A thin film exposing the (110) face of Pt2Hf3Sc (about 8 Å thick (on the ordered crystal's own axes), with Li for the outermost Sc) was studied in DFT (r2SCAN), where its DOS near E_F (about ±0.2 eV) equals 0.742 states/eV per atom.